DFT results

Q: What does DFT (PBEsol) give for hexagonal titanium tungsten ruthenium carbide TiWRuC (space group P6̄m2)?
A: The density of states within about 0.2 eV of the Fermi level is 0.524 states/eV per atom, the shear modulus (Hill average) is 110.3 GPa, the Young's modulus (Hill average) is 292.2 GPa, the elastic constant C11 is 460.9 GPa, the elastic constant C12 is 183.6 GPa and the elastic constant C13 is 174.1 GPa.

Task: estimate the DFT (PBEsol) result for LiIrGa2 (space group Fm-3m).
Answer: density of states within about 0.2 eV of the Fermi level 0.385 states/eV per atom, mean Fermi velocity 8.162 10⁵ m/s, shear modulus (Hill average) 43.60 GPa, Young's modulus (Hill average) 118.5 GPa, elastic constant C11 158.5 GPa and elastic constant C12 130.7 GPa